Calculated properties

Mo8 P5 (space group Pm); DFT-r2SCAN; formation energy: -0.52 eV/atom
Hg1 Li2 Sn1 Te4 (space group I-4); r²SCAN+rVV10; formation energy: -0.55 eV/atom
HfZrN2S (space group P3m1); DFT-r2SCAN; formation energy: -1.98 eV/atom
Cd2 Rb1 Sb2 (space group I4/mmm); DFT-PBEsol; formation energy: -0.23 eV/atom